DFT results

With PBEsol, we obtain for NiCsC2N2Br (I4/mmm, No. 139) an elastic constant C33 of 33.51 GPa, an elastic constant C44 of 5.16 GPa, a largest spin moment on one atom of 1.403 μB and a Poisson's ratio (Hill average) of 0.316. Calculations on P_Se (3-fold site) in Se2Cl (C2/m, No. 12) (substituted fraction x = 1/24) with PET-MAD-S 1.6+D3(BJ) (machine-learned potential) yield a substitution energy of -0.07 eV. With PBEsol, we obtain for a (11-20)-oriented MnScCsBr6 surface (P312, No. 149) (thickness t = 3.4 Å) a largest spin moment on one atom of 4.253 μB. Calculations on a (001)-oriented Pt2La5 surface (C2/c, No. 15) (thickness t = 3.6 Å) with SG4 (remark: doubtful: it includes the strain energy of another functional's geometry) yield a surface energy of 1.04 J/m2.